Computed values

Crystal, Symmetry, Theory, Result
LaTiSbO, P4/nmm, r2SCAN+rVV10, max. atomic moment 1.24 μB; magnetization 0.00 T; magnitude of the spin polarisation P at the Fermi energy 0.0 %; ferromagnetic stabilization energy relative to the lowest competing magnetic order -1 meV per magnetic atom
ScV2Mn6Ge4, P6/mmm, r²SCAN, max. atomic moment 2.57 μB; magnetization 0.00 T; magnitude of the spin polarisation P at the Fermi energy 0.0 %
Pb4MnO5, P21/m, r2SCAN+U, max. atomic moment 4.11 μB; magnetization 0.00 T; ferromagnetic stabilization energy relative to the lowest competing magnetic order -43.9 meV per magnetic atom
Co2CrGe Heusler alloy, -, GGA-PBE, max. atomic moment 2.04 μB; magnetization 0.99 T; magnitude of the spin polarisation P at the Fermi energy 100 %; ferromagnetic stabilization energy relative to the lowest competing magnetic order 76 meV per magnetic atom
GdPt2B2C, I4/mmm, r²SCAN, max. atomic moment 6.98 μB; magnetization 0.00 T; magnitude of the spin polarisation P at the Fermi energy 0.0 %; ferromagnetic stabilization energy relative to the lowest competing magnetic order -3 meV per magnetic atom
He2NiMoF6, Fm-3m, r²SCAN, max. atomic moment 1.74 μB; magnetization 0.38 T; ferromagnetic stabilization energy relative to the lowest competing magnetic order 2.6 meV per magnetic atom
CaFe4Ni8, I4/mmm, r²SCAN, max. atomic moment 3.01 μB; magnetization 1.19 T; magnitude of the spin polarisation P at the Fermi energy 58 %; ferromagnetic stabilization energy relative to the lowest competing magnetic order 36 meV per magnetic atom
AgVCl6, Fddd, r2SCAN+rVV10, max. atomic moment 0.97 μB; magnetization 0.00 T; ferromagnetic stabilization energy relative to the lowest competing magnetic order -31 meV per magnetic atom